Calculated properties

crystal & system & functional & remark & change in the mean electrostatic potential at GaSe-type InS's atoms relative to the polar layer's [V] \\
\hline
van der Waals bilayer of monolayer GaSe-type InS on polar monolayer α-In2Se3-type In2S3 & 1×1 on 1×1 cells, the polar layer strained to fit, as the polar layer's dipole switches from away from GaSe-type InS to toward it & rev-vdW-DF2 with spin-orbit coupling & not checked against measurements & 1.323 \\